First-principles data

When a (100) slab of Ca1 Mn2 N1 P1 in No. 63 (7.1 Å thick film) is calculated with DFT-HSE06, the density of states within about 0.2 eV of the Fermi level is 0.168 states/eV per atom and the largest spin moment on one atom is 3.469 μB.
When the (110) surface of Sc6S5 in C2/m (15.5 Å film) is calculated with r²SCAN+D3(BJ), the surface energy is 1.48 J/m².
When a (101) slab of Sn3 Y5 in No. 140 (5.4 Å thick film) is calculated with DFT-PBEsol, the work function is 3.30 eV.
When ordered MgS₀.₆Te₀.₄ in No. 71 is calculated with DFT-PBEsol, the bulk modulus is 63 GPa.